First-principles data

Task: estimate the DFT (LDA) result for NaSc2BiO6 (R3, #146) (remark: doubtful).
Answer: hole mass (harmonic mean over directions) 5.015 m_e